Simulation summary

- single interstitial Ag atom in a-SiOCN:H with 11% H, charge +1, mean over cells' lowest sites: DFT-r2SCAN (remark: the glass is a bond-switching model) q_Bader(Ag) 0.69 e, net spin magnetization 0.0 μ_B
- interstitial Ag in amorphous InGaZnO4, charge +1, mean over cells: DFT-r2SCAN (remark: a learned potential made the glass) Bader charge of Ag at the transition state of migration 0.59 e, net spin moment at the migration saddle point 0.0 μ_B, dNN(Ag) at the migration transition state 2.19 Å, network deformation energy of the glass in the activated state of the diffusion hop 2.17 eV
- cubic OsAl (Pm-3m), vacancy-assisted Ag migration, on Al's site, paired with a vacancy of Al: DFT-r2SCAN (remark: in the lowest pair an atom of Os has filled the Al vacancy and left its own site empty) Bader charge of Ag in the lowest-energy configuration -0.16 e, magnetic moment of Ag in the lowest-energy state 0 μ_B, ΔV_rel (ground state) 2.2 Å3, minimum Ag-Os distance in the ground state 2.62 Å, minimum Ag-Al distance in the ground state 2.82 Å
- cubic molybdenum (Im-3m), cleavage along a (100) plane doped with Ag at Mo sites, 2.52 Ag per nm² or 1 per 4 primitive cells of the plane, neutral cell, cut between atomic planes 1.58 Å apart, with Ag on the relaxed surface after cleaving: DFT-r2SCAN (remark: r2SCAN probably overstates the clean faces' magnetism) Ag Bader charge -0.42 e, minimum Ag-Mo distance 2.834 Å, Ag height above the topmost host atom 0.38 Å